Calculated properties

Crystal, Space group, Functional, Remark, ΔE_mix vs. Imm2 Mg₃STe₂ and Imm2 Mg₃SeTe₂ [meV/atom]
Mg₆SeSTe₄, Cm, WC, doubtful: it includes the strain energy of another functional's geometry, 0.496